Task: estimate the PBEsol result for rhombohedral TiMoC2 (titanium molybdenum carbide) (space group R-3m, rhombohedral).
Answer: elastic shear modulus 201 GPa and modulus of elasticity 499 GPa